Computed values

DFT (r2SCAN) predicts that an O atom (bonded to 2 Ga and 1 Zn at 1.81 to 1.95 Å) in low-density non-crystalline InGaZnO4 (mass density 5.24 g/cm³) (quenched structure 8, no defects) (remark: such values missed their lab check; a learned potential made the glass) has a ¹⁷O C_Q of 3.96 MHz and an EFG asymmetry parameter η of 0.37.